Q: What does r2SCAN meta-GGA give for the (100) face of UBN (Cmcm, orthorhombic) (thickness t = 5.3 Å)?
A: The electron work function is 3.42 eV.